Cu2CdGeS3Se in Cm by r²SCAN => orientationally averaged effective hole mass (harmonic average) 0.304 m_0, maximum zone-centre phonon frequency ω_max of the modelled cell 363.8 cm⁻¹
In7As2Sb5 in R3m by r²SCAN => ΔH_f -0.27 eV/atom
NbZr3N4 in Pmmm, orthorhombic, on the lattice of HfZr3N4 by GGA-PBEsol => theoretical energy gap 0.00 eV
Ag in R-3m, rhombohedral by optPBE-vdW (remark: doubtful) => Fermi-surface average of v_F 13.30 10⁵ m/s
Ba2Au4ZnGaIn2 in C222 by r²SCAN => average DOS within approximately ±0.2 eV of the Fermi level 0.530 states/eV per atom
Sc2MoO6 in I-42m, tetragonal by GGA-PBEsol (remark: without LO-TO splitting) => maximum zone-center phonon frequency (no LO-TO splitting) 956 cm⁻¹
PtCu3 in R-3m, rhombohedral by SOGGA => average DOS within approximately ±0.2 eV of the Fermi level 0.337 states/eV per atom, Fermi-surface average of v_F 8.565 10⁵ m/s
SrYPtGa in Amm2 by r2SCAN-L => ΔH_f -0.77 eV/atom
InGa2AlP4 in Amm2 by PBEsol on HSE06 bands + spin-orbit coupling => directionally averaged electron mobility at 300 K 624.1 cm²/(V s), hole mobility at 300 K averaged over x, y and z 250.6 cm²/(V s)
NaCaSeCl in R3m, rhombohedral by HSE => theoretical smallest valence-to-conduction band gap at the same k-point 3.717 eV
B4P3N in Imm2, orthorhombic, +3% biaxial strain in the (010) plane by r2SCAN+rVV10 => strain energy 45.68 meV/atom, mean biaxial stress (tension positive) 15.41 GPa
HfNi4Au in F-43m, cubic by PET-OMat-S (machine-learned potential) => longitudinal acoustic velocity (polycrystalline average) 4.897 km/s, speed of sound (shear waves, polycrystal) 2.626 km/s, Debye characteristic temperature from elastic data 370.4 K